DFT (LDA) gives the Ni(Ag) defect in CaAgZnSi2 in No. 119 (1 out of 5) (remark: doubtful: it includes the strain energy of another functional's geometry) a substitution energy of -0.84 eV.

DFT-r2SCAN gives the Au(Ni) defect (next to 4 Co, 4 Fe and 4 Ni) in MnFeCo2Ni4 in No. 99 (1 out of 16) a lattice constant a of 3.526 Å, a c of 7.290 Å, a ⟨dNN⟩ (dopant site, 12-fold coordination) of 2.578 Å and a volume change per atom of 2.159 %.

HSEsol gives the (100) facet of Mg3SnSe4 in No. 121 (t_film = 12.3 Å) an IP of 6.01 eV.

PET-OMat-S (machine-learned potential) predicts that a neutral As vacancy (site 2 of 4) in InAl3As4 in P3m1 (32-atom cell, from the pure elements) has a ΔEf of 3.25 eV.

r2SCAN+rVV10 gives the neutral Se(i) defect in TaW3SSe7 in No. 6 (vs. pure elements, 24 atoms/cell) (remark: doubtful: the cells may differ in a second way, such as a distortion that only some of them made, so their differences needn't come from the stated change) a ΔEf of 2.91 eV.

DFT-HSE06 gives chalcopyrite CuInTe2 a calculated maximum gap around the Fermi energy of 1.049 eV and a calculated E_gap (HOMO-LUMO) of 1.049 eV. In experiments on CuInTe2 (I-42d), the band gap is 0.95 eV (chalcopyrite, 298 K).

DFT-r2SCAN gives the (110) facet of La8Zn in No. 139 (t_film = 7.5 Å) a mean NN distance of 3.301 Å, a distance between the top and bottom atomic planes of the slab of 4.495 Å and a smallest interatomic separation of 3.286 Å.

DFT-r2SCAN gives the (100) facet of RuB2 in No. 59 (t_film = 4.3 Å) a workfunction of 4.90 eV.

DFT-PBEsol predicts that a (11-20) film of SrGeF (about 8 Å thick (on the ordered crystal's own axes), with Sn for the outermost Ge) has an IP of 3.57 eV.

DFT-PBEsol predicts that the (110) facet of Cs2TlMnCl6 in No. 225 (t_film = 14.9 Å) has a workfunction of 5.08 eV.

DFT-HSE06 predicts that the (110) surface of Y2RuCo in Fm-3m (9.4 Å film) has a calculated VBM–CBM gap of 0.00 eV.

DFT-PBEsol predicts that a neutral Al-on-Pt antisite in Mn2CoPtNi2Al2 in P-4m2 (32-atom cell) has a mean outward relaxation of the nearest neighbours around the defect of -0.010 Å and a maximum host-atom displacement of 0.060 Å.